First-principles data

According to LAK, ZrTaC2 (space group P4/mmm, no. 123) (remark: doubtful: it includes the strain energy of another functional's geometry) has a ΔH_mix relative to TaC (Fm-3m) and ZrC (Fm-3m) of -1.830 meV/atom. According to RPBE, Zr3TaC4 (space group Pm-3m, no. 221) (remark: doubtful: it includes the strain energy of another functional's geometry) has a ΔH_mix relative to TaC (Fm-3m) and ZrC (Fm-3m) of -11.78 meV/atom.